First-principles data

Crystal, Method, Remark, Result
P63/mmc CuScO2(10-10) on R-3m AgScO2(0001), r²SCAN+rVV10, -, work of separation W_sep 0.910 J/m^2; shortest nearest-neighbor distance across the interface 2.15 Å; interfacial dipole shift -0.331 eV
"ScPt₃ (100)/CsGeI₃ (112̄0) interface, lattice match 2", r²SCAN+rVV10, this method failed a lab check: work of separation, work of separation W_sep 1.37 J/m^2
RbAlF₄ (001)/TlAlF₄ (001) interface, r²SCAN+rVV10, -, work of separation W_sep 0.745 J/m^2; shortest nearest-neighbor distance across the interface 2.70 Å; interfacial dipole shift -1.51 eV
"Li₂O (111)/BaMg₂Bi₂ (0001) interface, lattice match 2", r²SCAN+rVV10, -, work of separation W_sep 0.629 J/m^2; shortest nearest-neighbor distance across the interface 2.08 Å; interfacial dipole shift -1.94 eV
PbF₂ (111)/ScCl₃ (0001) interface, r²SCAN+rVV10, -, work of separation W_sep 0.206 J/m^2; shortest nearest-neighbor distance across the interface 3.07 Å; interfacial dipole shift 0.201 eV
Pm-3n V3Sn(110) on Pm-3m SrTiO3(110), r²SCAN+rVV10, this method failed a lab check: work of separation, work of separation W_sep 2.62 J/m^2
bcc W (110)/InGaZnO₄ (112̄0) interface, r²SCAN+rVV10, this method failed a lab check: work of separation, work of separation W_sep 2.45 J/m^2
LaOCl (001)/BaSnO₃ (100) interface, r²SCAN+rVV10, -, work of separation W_sep 0.625 J/m^2; shortest nearest-neighbor distance across the interface 2.68 Å; interfacial dipole shift -0.809 eV
Rh (100)/ScAs (100) interface, r²SCAN+rVV10, -, work of separation W_sep 3.99 J/m^2; shortest nearest-neighbor distance across the interface 2.53 Å; junction contact potential 0.826 eV
"cubic ZnS (110)/K₂Se (111) interface, lattice match 2", r²SCAN+rVV10, -, work of separation W_sep 0.180 J/m^2; shortest nearest-neighbor distance across the interface 3.15 Å; interfacial dipole shift 0.562 eV
Pt (111)/Zr₅Al₃C (0001) interface, r²SCAN+rVV10, -, work of separation W_sep 6.53 J/m^2; shortest nearest-neighbor distance across the interface 1.98 Å; junction contact potential 2.84 eV
BaTe (100)/rhombohedral GeTe (112̄0) interface, r²SCAN+rVV10, -, work of separation W_sep 0.404 J/m^2; shortest nearest-neighbor distance across the interface 2.85 Å; interfacial dipole shift -0.901 eV
"F-43m CdTe(111)A on Pnma Ca2Ge(001), fit 3", r²SCAN+rVV10, -, work of separation W_sep 1.41 J/m^2; shortest nearest-neighbor distance across the interface 2.66 Å; interfacial dipole shift 1.61 eV
"NaCl (110)/tetragonal PbTiO₃ (100) interface, lattice match 2", r²SCAN+rVV10, -, work of separation W_sep 0.742 J/m^2; shortest nearest-neighbor distance across the interface 2.35 Å; interfacial dipole shift 0.287 eV
"CaTi₂O₄ (001)/Cu (111) interface, lattice match 2", r²SCAN+rVV10, -, work of separation W_sep 1.82 J/m^2; shortest nearest-neighbor distance across the interface 2.80 Å; junction contact potential -2.09 eV
"Os (101̄0)/AlB2-type YSi₂ (101̄0) interface, lattice match 2", r²SCAN+rVV10, -, work of separation W_sep 4.68 J/m^2; shortest nearest-neighbor distance across the interface 2.28 Å; junction contact potential 0.540 eV
"Fm-3m Ca(111) on P63/mmc Ti3Al(0001), fit 2", r²SCAN+rVV10, -, work of separation W_sep 2.25 J/m^2; shortest nearest-neighbor distance across the interface 3.00 Å; junction contact potential -1.07 eV
Fd-3m La2Zr2O7(110) on P21/c LaTaO4(001), r²SCAN+rVV10, -, work of separation W_sep 1.25 J/m^2; shortest nearest-neighbor distance across the interface 1.95 Å; interfacial dipole shift -0.563 eV
TaO₂ (100)/hexagonal GaN (112̄0) interface, r²SCAN+rVV10, this method failed a lab check: work of separation, work of separation W_sep 2.13 J/m^2
CaS (100)/Sr₂TiO₄ (001) interface, r²SCAN+rVV10, -, work of separation W_sep 1.41 J/m^2; shortest nearest-neighbor distance across the interface 2.46 Å; interfacial dipole shift 2.07 eV
ZrC (100)/Ta₂C (101̄0) interface, r²SCAN+rVV10, -, work of separation W_sep 3.55 J/m^2; shortest nearest-neighbor distance across the interface 1.46 Å; junction contact potential -1.27 eV
LiZnP (110)/Sb₂S₃ (100) interface, r²SCAN+rVV10, -, work of separation W_sep 0.415 J/m^2; shortest nearest-neighbor distance across the interface 2.41 Å; interfacial dipole shift -0.0438 eV
La₂Zr₂O₇ (110)/cubic LaAlO₃ (110) interface, r²SCAN+rVV10, -, work of separation W_sep 1.35 J/m^2; shortest nearest-neighbor distance across the interface 1.85 Å; interfacial dipole shift -0.561 eV
HfIr₃ (100)/InAs (100) interface, r²SCAN+rVV10, this method failed a lab check: work of separation, work of separation W_sep 3.51 J/m^2